revTPSS run on K4ZnP2 (#166) finished: ΔE_f = -0.39 eV/atom
r²SCAN run on Na4InRh3Se8 (#166) finished: directional harmonic mean hole mass ⟨1/m_h*⟩⁻¹ = 0.733 m0, mixing enthalpy with respect to R-3m NaRhSe2 and R-3m NaInSe2 = 17.05 meV per atom
HSE run on SrSn2Se3(10-10) surface (#164), slab thickness = 11.1 Å finished: calculated E_g (direct) = 1.020 eV
GGA-PBEsol run on TaMoN (P4/nmm) finished: electronic density of states near the Fermi level (within about 0.2 eV) = 0.266 states/eV per atom
HISS run on AgSnInSe3 (Cmcm), (010) surface, 13.4 Å film finished: electron affinity (EA) = 3.69 eV
HLE16 run on GaTaO4 (gallium orthotantalate) (#109) finished: electron effective mass = 1.20 m0
HSE run on MgSc4PdCu2(11-20) surface (#166), slab thickness = 7.0 Å finished: calculated energy band gap = 0.00 eV
GGA-PBEsol run on stannite Cu2CdSnSe4 (I-42m), Ni substituting for Sn, 1 in 4 (remark: doubtful: the moment doesn't fit the electron count, so bands are partly filled on this k-mesh) finished: net spin magnetisation per cell = 0.907 μ_B, largest single-site spin moment (m_max) = 0.497 μ_B
HISS run on MgZn2Te3(110) surface (#20), slab thickness = 11.8 Å finished: calculated energy band gap = 3.13 eV
GGA-PBEsol run on Cu2PdSn (Pmn21), neutral Pd-on-Sn antisite, 32-atom cell finished: electronic density of states near the Fermi level (within about 0.4 eV) = 0.375 states/eV per atom
v2-sregTM run on Nb2IrPd (#123) finished: electronic density of states near the Fermi level (within about 0.2 eV) = 0.788 states/eV per atom, mean Fermi velocity ⟨v_F⟩ = 5.119 10⁵ m/s
optPBE-vdW run on Ti2GaN (P63/mmc), W substituting for Ga, 1 in 8 (remark: doubtful: it includes the strain energy of another functional's geometry) finished: substitutional energy = 2.04 eV
r²SCAN run on Mn4CuS8(001) surface (#216), slab thickness = 9.2 Å (remark: not the ground state) finished: WF = 5.58 eV
WC run on Ta4SnC2P(11-20) surface (#187), slab thickness = 8.1 Å finished: electronic density of states near the Fermi level (within about 0.2 eV) = 0.573 states/eV per atom
HSE run on Rb2AgVSe4 (#70), point defect Hf_V, site fraction 1/4 finished: calculated maximum bandgap in the neighbourhood of the Fermi energy = 2.046 eV, calculated energy gap between occupied and unoccupied states = 0.000 eV
GGA-PBEsol run on Sn3As2Se6 (#147), point defect Sb_Sn (6-fold site), site fraction 1/9 finished: electronic density of states near the Fermi level (within about 0.4 eV) = 0.318 states/eV per atom